Calculated properties

According to DFT-HSE06, monoclinic SrSnP2O8 [C2/m] has a calculated smallest valence-to-conduction band gap at the same k-point of 5.967 eV.